GeBiSbTe4, two-dimensional crystal by r2SCAN+rVV10 (remark: doubtful) → E_vac − E_CBM 4.9 eV
InSe, sheet by DFT-PBEsol → E_vac − E_CBM 4.4 eV